First-principles data

compound & symmetry & method & net magnetic moment [μB/atom] \\
\hline
Cl9 Cs3 Fe2 & P6₃/mmc, #194 & r²SCAN+U+rVV10 & 0.00 \\
Ir1 O6 Ru2 & P321, #150 & DFT (r2SCAN) & 0.09 \\
Na2NbReO6 & P21/c & DFT (r2SCAN) & 0.00 \\
Hf1 Sb1 Ti1 & Pnma, #62 & DFT (r2SCAN) & 0.00 \\